Calculated properties

When GeHfO8SiTi (space group Imm2) is calculated with BEEF-vdW (remark: doubtful: the cell and its end members may not have kept one structure), the excess enthalpy over a mechanical mixture of Imm2 HfTiGe2O8 and Imm2 HfTiSi2O8 is 2.874 meV atom⁻¹.